Within LAK on r2SCAN geometries, an O atom (bonded to 1 In, 1 Ga and 1 Zn; 1.81 Å from the defect) at an O vacancy (charge +2; the missing O was bonded to 2 In, 1 Ga and 1 Zn; nearest metals Ga at 2.1 Å, In at 2.4 Å, Zn at 2.6 Å, In at 2.8 Å and Zn at 3.2 Å) in amorphous InGaZnO4 (remark: such values missed their lab check; a learned potential made the glass; includes a lasting rearrangement of the glass) is found to have a ¹⁷O quadrupolar coupling constant C_Q of 3.94 MHz.